{"compound": "RhO2", "space_group": "P42/mnm", "system": "N substituting for O, 1 in 16", "method": "GGA-PBEsol", "remark": "doubtful: it includes the strain energy of another functional's geometry", "substitution energy [eV]": 2.0}
{"compound": "4H-carborundum", "space_group": "P6₃mc", "system": "N_C (site 2 of 2), substituted fraction x = 1/16", "method": "SevenNet-l3i5+D3(BJ) (machine-learned potential)", "substitution energy [eV]": -1.1}
{"compound": "NbWTe₄ (niobium tungsten telluride)", "space_group": "P-6m2", "system": "I_Te (next to 3 W), substituted fraction x = 1/16", "method": "r²SCAN", "remark": "doubtful: it includes the strain energy of another functional's geometry", "substitution energy [eV]": 0.6}
{"compound": "HfTi2MoN4", "space_group": "P3m1", "system": "Nb substituting for Hf, 1 in 4", "method": "PET-OMat-S (machine-learned potential)", "substitution energy [eV]": 1.0}
{"compound": "KCu₄S₃ (potassium copper sulfide)", "space_group": "P4/mmm", "system": "Br_S (8-fold site), substituted fraction x = 1/12", "method": "GGA-PBE", "remark": "doubtful: it includes the strain energy of another functional's geometry", "substitution energy [eV]": -0.1}
{"compound": "MgZn₅O₆ (magnesium zinc oxide)", "space_group": "P3m1", "system": "Al_Zn (site 2 of 5), substituted fraction x = 1/15", "method": "MACE-MPA-0 (machine-learned potential)", "substitution energy [eV]": -2.9}
{"compound": "BiSbSeTe₂", "space_group": "P1", "system": "Ge_Bi (next to 1 Se and 5 Te), substituted fraction x = 1/6", "method": "PBE+D3(BJ)", "substitution energy [eV]": 0.5}
{"compound": "HfSiC₂", "space_group": "R3m", "system": "B_Si, substituted fraction x = 1/7", "method": "MACE-MPA-0 (machine-learned potential)", "substitution energy [eV]": 1.8}
{"compound": "HfZrTiN₃ (hafnium zirconium titanium nitride)", "space_group": "P3m1", "system": "C_N (next to 3 Hf and 3 Zr), substituted fraction x = 1/12", "method": "GGA-PBE", "substitution energy [eV]": 1.4}
{"compound": "NbSiC2", "space_group": "P63mc", "system": "N substituting for C (next to 1 Nb and 3 Si), 1 in 16", "method": "GGA-PBE", "substitution energy [eV]": -0.9}
{"compound": "InSbSTe2", "space_group": "R3m", "system": "Bi substituting for Te (6-fold site), 1 in 14", "method": "PBE+D3(BJ)", "substitution energy [eV]": 0.9}
{"compound": "Sn₄S₅Se₂Te", "space_group": "Cm", "system": "P_Se, substituted fraction x = 1/4", "method": "r2SCAN+rVV10", "remark": "doubtful: it includes the strain energy of another functional's geometry", "substitution energy [eV]": 1.8}
{"compound": "Al4HfZrC5", "space_group": "Cm", "system": "Sn substituting for Al (site 2 of 4), 1 in 12", "method": "PET-OMat-S (machine-learned potential)", "substitution energy [eV]": 2.1}
{"compound": "NbWS₄ (niobium tungsten sulfide)", "space_group": "P-6m2", "system": "P_S (next to 3 W), substituted fraction x = 1/16", "method": "PBE+D3(BJ)", "substitution energy [eV]": 1.8}
{"compound": "Li4RhH4", "space_group": "I4/m", "system": "O substituting for H, 1 in 16", "method": "r²SCAN", "remark": "doubtful: it includes the strain energy of another functional's geometry", "substitution energy [eV]": -3.8}
{"compound": "Sc₂InAl₃N₆ (scandium indium aluminum nitride)", "space_group": "P31m", "system": "C_N (next to 3 Al and 1 In), substituted fraction x = 1/18", "method": "GGA-PBEsol", "substitution energy [eV]": 4.2}